Calculated properties

PBEsol run on SiO2(101) (α-cristobalite, 4.9 single silanols/nm²), band of the O-H stretch of hydrogen-bonded OH bonded to Ta (one mode per cell) at the reacting site before the step Ta-O-H* + HfCl4 → Ta-O-HfCl3* + HCl (earlier: TaCl5 binds at O-H and loses Cl as HCl, then H2O replaces the grafted group's Cl with OH, releasing HCl (four times)), slab model with a cell area of 1.6 nm² (remark: such values missed their lab check in r2SCAN+rVV10) finished: harmonic frequency = 3210 cm⁻¹